{"formula": "amorphous InGaZnO_x (In/Ga/Zn molar ratio 4/1/1)", "case": "O atom (of a hydroxyl; neighbours In at 2.15 Å (which has 6 O), In at 2.16 Å (5 O); H at 0.978 Å; 0.98 Å from the defect) at interstitial H (charge -1; as a hydroxyl; nearest metals In at 2.6 Å, In at 2.7 Å, In at 2.8 Å, Zn at 3.2 Å and In at 3.2 Å)", "xc": "r2SCAN ΔSCF", "remark": "a learned potential made the glass; it may ionize in a larger cell; metals trap two of the electrons, and in HSE06 such forms are almost never as stable as charge +1; without the cell's charged background, about 0.2 eV higher per unit of positive charge", "O 1s XPS binding energy shift vs. the mean over O atoms in the defect-free film [eV]": 1.30}
{"formula": "near-interface V_O–H defect in the o-Hf0.5Zr0.5O2(100)/a-SiO2 stack", "case": "in o-Hf0.5Zr0.5O2, 3.0 Å away from interface 1", "xc": "TASK", "remark": "one site in one model; the same calculation in HSE06 missed its lab check", "Fermi energy, from the orthorhombic Hf0.5Zr0.5O2 VBM, at which charge states +1 and 0 are equally stable [eV]": 4.65}